Mn3Fe3Ge2 in P-6m2 by r2SCAN -> n(Mn 3d) per atom summed over filled states 5.7, centroid of the occupied Mn 3d PDOS (EF = 0) -2.86 eV, n(Fe 3d) per atom summed over filled states 6.8, centroid of the occupied Fe 3d PDOS (EF = 0) -2.72 eV, n(Ge 4s) per atom summed over filled states 1.5, centroid of the occupied Ge 4s PDOS (EF = 0) -9.74 eV
Ca5AgAu4 in P4/mmm by r2SCAN -> real part of the relative permittivity at 633 nm -4.7, ε2 at 633 nm 6.3
tetragonal NiRb2O2 in I4/mmm by r²SCAN+U -> electron eff. mass (ab plane) 8.8 m₀
orthorhombic InZnLaTe3 in Cmcm by r²SCAN+rVV10 -> ΔE(VB1–VB2) 0.45 eV
orthorhombic TiCs2OF4 in Cmcm by HSE06 -> computed bandgap energy 6.53 eV
tetragonal HgCuBa2O4 in P4/mmm by r2SCAN -> separation of the two highest valence bands in the VBM spin channel 1.18 eV
tetragonal Zn4Cu4Pt in I4/mmm by r2SCAN -> L* 84, CIELAB a* (+ red, − green) 7, yellowness (b*) 11, chroma in the CIE L*a*b* colour space 13
tetragonal Re2ThLa2N6 in I4/mmm by r2SCAN -> volume 14.0 Å^3/atom
rhombohedral MgCe3K3S8 in R-3m by r²SCAN+rVV10 -> centroid of the occupied S 3p PDOS (EF = 0) -2.34 eV
trigonal SnCrAgCl6 in P312 by r²SCAN+U+rVV10 -> separation of the two highest valence bands in the VBM spin channel 0.03 eV
tetragonal AuCuK2I6 in I4/mmm by r²SCAN+rVV10 -> absolute value of eQV_zz/h at the copper nucleus 28.8 MHz, maximum copper nuclear quadrupole resonance (NQR) frequency 14.4 MHz
NaCdZn2F8 in I-4 by r2SCAN -> magnetisation μ0M 0.079 T, spin polarisation at the Fermi level -100 %
BaNbRuAs2 in I-4m2 by r2SCAN -> reflectivity at 450 nm 42 %, reflectivity at 550 nm 38 %, reflectivity at 633 nm 43 %, reflectivity at 650 nm 44 %
hexagonal RuY3Ba in P6_3/mmc by r2SCAN -> net magnetic moment μ 0.12 Bohr magnetons per atom
triclinic CsCuS2O8 in P-1 by r2SCAN -> absolute value of eQV_zz/h at the copper nucleus 84.6 MHz, maximum copper nuclear quadrupole resonance (NQR) frequency 42.3 MHz, principal component of the electric field gradient at the sulfur site -3.88 ×10²¹ V/m², EFG asymmetry parameter η at the S site 0.83, absolute value of eQV_zz/h at the sulfur nucleus 6.52 MHz, maximum sulfur nuclear quadrupole resonance (NQR) frequency 3.62 MHz
tetragonal AlIn3Sc12 in P4/mmm by r2SCAN -> bare plasma frequency ωpl 2.52 eV, √⟨v_F²⟩ 3.02 ×10⁵ m/s, ρλ 25.4 ×10⁻¹⁶ Ω m², lowest free-carrier plasma energy 2.36 eV, ħω_p (max) 2.60 eV, resistivity–mean free path product along the best axis 23.8 ×10⁻¹⁶ Ω m²